First-principles data

[optB88-vdW//rev-vdW-DF2] CH3 on (CH3)3CN-precovered Mo(321) (3.0 (CH3)3CN/nm²), 1.67 nm² cell (remark: the same calculation in rev-vdW-DF2 missed its lab check on clean surfaces; the layer has a lower arrangement that the search missed; the search may have missed a lower arrangement of the layer; the clean surface was searched harder than the layer; the clean surface's cell may differ in width): E_ads − E_ads(clean surface), positive if weaker = 0.11 eV
[rev-vdW-DF2] Ru(C2H5)Cp(CO)2 adsorbed on Ru(0001) precovered with 5.0 O per nm², 1.59 nm² cell (remark: this method missed its lab check on clean surfaces): E_ads − E_ads(clean surface), positive if weaker = 0.56 eV